- Ti1.5Zr1.5Si (P42/n), disordered solid solution: r2SCAN heat of mixing 47.6 meV per atom, interaction parameter of mixing Ω_mix 0.254 eV per shared site, D_calc 5.28 g/cc, excess volume relative to Vegard's law 0.9 %
- Nb2.25Ti0.75B4 (Immm), disordered solid solution: r2SCAN heat of mixing -26.0 meV per atom, interaction parameter of mixing Ω_mix -0.324 eV per shared site, D_calc 6.66 g/cc, excess volume relative to Vegard's law 0.0 %